TASK run on Pt5S8Se2 (#164), under 1 GPa finished: computed smallest direct gap = 0.989 eV
PBEsol+DMFT run on CrNiW (#74) finished: computed band gap = 0.00 eV